Computed values

compound & method & remark & result \\
\hline
elementary step cyclo[C(C(C)(CH3))CHCC(CH2)CHCH]* + O* -> cyclo[C(C(C)(CH3))CCC(CH2)CHCH]* + OH* on the Ru(0001) surface & rev-vdW-DF2 & the barrier may be too low, as DFT didn't follow the whole path & length of the breaking C-H bond in the transition state 2.36 Å; length of the forming H-O bond in the transition state 0.98 Å; rigid-slab imaginary frequency at the first-order saddle point, given as a positive number 156 cm-1; q_ads(TS), net Bader charge -1.83 e; zero-point vibrational energy correction to the forward reaction barrier -0.07 eV \\
the reaction Rh(MeCp)* → Rh(cyclo[C(CH2)CHCHCHCH])* + H* on Rh(111) & rev-vdW-DF2 & - & length of the breaking C-H bond in the transition state 1.53 Å; rigid-slab imaginary frequency at the first-order saddle point, given as a positive number 974 cm-1; q_ads(TS), net Bader charge 0.20 e; zero-point vibrational energy correction to the forward reaction barrier -0.17 eV \\
the reaction cyclo[C(CHCH3)CHCHCHCHCH]* + O* → cyclo[C(CHCH2)CHCHCHCHCH]* + OH* on Mo(321) & rev-vdW-DF2 & - & length of the breaking C-H bond in the transition state 1.43 Å; length of the forming H-O bond in the transition state 1.21 Å; rigid-slab imaginary frequency at the first-order saddle point, given as a positive number 1365 cm-1; q_ads(TS), net Bader charge -1.96 e; zero-point vibrational energy correction to the forward reaction barrier -0.11 eV \\
the reaction CH2C(CH2)O* → CH2C(CH)O* + H* on Ir(111) & rev-vdW-DF2 & - & length of the breaking C-H bond in the transition state 1.50 Å; rigid-slab imaginary frequency at the first-order saddle point, given as a positive number 733 cm-1; q_ads(TS), net Bader charge -0.29 e; zero-point vibrational energy correction to the forward reaction barrier -0.16 eV \\